## In2AlP3 (P3m1)
mBJ results
computed smallest direct gap: 2.059 eV

## Sc4PdNi2Cu (R-3m), biaxial ε∥ = -0.5%, (10-10) plane
MACE-MPA-0 (machine-learned potential) results
energy relative to the unstrained structure: 0.414 meV per atom
half-trace of the in-plane stress tensor (compression negative): -0.790 GPa

## HfPdZnSi2 (I-4m2)
HSE06 results
lowest ω_opt(Γ) (< 0 if imaginary): 113.8 1/cm

## CsLiTe (P4/nmm)
TPSS results
orientationally averaged effective hole mass (harmonic average): 0.771 m_0